crystal & symmetry & system & theory & remark & maximum zone-center phonon frequency (no LO-TO splitting) [1/cm] \\
\hline
Ba6AlSbP & P-6 & - & PET-OMat-S (machine-learned potential) & without LO-TO splitting & 179 \\
Y$_2$Zr$_2$S$_7$ & Fd$\bar{3}$m, no. 227 & - & SevenNet-0 (machine-learned potential) & without LO-TO splitting & 366 \\
NbSnPt$_2$S$_8$ & P2/m, no. 10 & - & rVV10 & without LO-TO splitting & 323 \\
La2PtPd & Pmc21 & - & PET-OMat-S (machine-learned potential) & without LO-TO splitting & 130 \\
Ni$_3$CuIn$_2$ & P3m1, no. 156 & - & SevenNet-0 (machine-learned potential) & without LO-TO splitting & 270 \\
SnGeSe$_4$ & P$\bar{4}$2c, no. 112 & - & PBEsol & without LO-TO splitting & 305 \\
Co$_3$AgCu$_4$In$_4$ & P3m1, no. 156 & - & PET-OMat-S (machine-learned potential) & without LO-TO splitting & 206 \\
Zn$_6$STe$_5$ & P3m1, no. 156 & - & PET-OMat-S (machine-learned potential) & without LO-TO splitting & 289 \\
TiZrHf$_6$P$_2$ & P4/mmm & - & SevenNet-l3i5 (machine-learned potential) & without LO-TO splitting & 463 \\
UReB$_3$ & P6$_3$/mmc, no. 194 & uniaxial [11$\bar{2}$0] strain of +1.6% & r2SCAN & without LO-TO splitting & 942 \\
Ba2CuP2 & Cmc21 & - & PET-MAD-S 1.6 (machine-learned potential) & without LO-TO splitting & 288 \\
Ni$_7$CuN$_2$ & P4/mmm, no. 123 & - & SevenNet-l3i5 (machine-learned potential) & without LO-TO splitting & 662 \\
C$_3$H$_5$AuClN & P2$_1$/m, no. 11 & under 2 GPa pressure & HSE06+D3(BJ) & without LO-TO splitting & 3188 \\
Cu$_{10}$AlCo & P$\bar{6}$2m, no. 189 & - & MACE-MPA-0 (machine-learned potential) & without LO-TO splitting & 284 \\
BaCa2Ag3O6 & C2/m & - & PBEsol & without LO-TO splitting & 564 \\
AgAu$_2$In & Cmc2$_1$, no. 36 & - & PBEsol & without LO-TO splitting & 162 \\
BaAuRhP$_2$ & I$\bar{4}$m2, no. 119 & - & PBEsol & without LO-TO splitting & 289 \\
H-type La$_2$Si$_2$O$_7$ & - & uniaxial [010] strain of +0.75% & r2SCAN & without LO-TO splitting & 1029 \\
Ti$_6$CoPd & Pm$\bar{3}$, no. 200 & - & HSE06 & without LO-TO splitting & 284 \\
Ir$_5$Ni$_3$ & I$\bar{4}$m2, no. 119 & - & MACE-MPA-0 (machine-learned potential) & without LO-TO splitting & 199 \\
Cs$_2$ScAlF$_4$Cl$_4$ & I4/mmm, no. 139 & - & PET-MAD-S 1.6 (machine-learned potential) & without LO-TO splitting & 551 \\
CrMn2Fe & Fm-3m & - & PBEsol & doubtful; without LO-TO splitting & 276 \\
Nb$_2$Au & I4/mcm, no. 140 & - & PBEsol & without LO-TO splitting & 266 \\
Zn$_7$S$_5$Se$_2$ & C2/m, no. 12 & - & MACE-MPA-0 (machine-learned potential) & without LO-TO splitting & 252 \\
Nb$_2$TaMo & Fm$\bar{3}$m, no. 225 & - & r2SCAN & without LO-TO splitting & 228 \\
Pt4In3Tl & Fmmm & - & r2SCAN & without LO-TO splitting & 170 \\
Sn3Ge7C2 & Cm & - & PET-OMAD-S (machine-learned potential) & doubtful: it relaxed to a cell whose proportions differ from the given one's by over 8%; without LO-TO splitting & 690 \\
RbH2I & Pmmn & - & PET-MAD-S 1.6+D3(BJ) (machine-learned potential) & without LO-TO splitting & 4460 \\
MgV4Co5 & P4/mmm & - & SevenNet-0 (machine-learned potential) & without LO-TO splitting & 297 \\
B2 MnRh & - & - & PBEsol & without LO-TO splitting & 233 \\
Mg$_3$WN$_4$ & I$\bar{4}$2m, no. 121 & - & PBEsol & without LO-TO splitting & 895 \\
CuHg$_2$GaS$_4$ & I$\bar{4}$2m, no. 121 & - & PET-MAD-S 1.6 (machine-learned potential) & without LO-TO splitting & 313 \\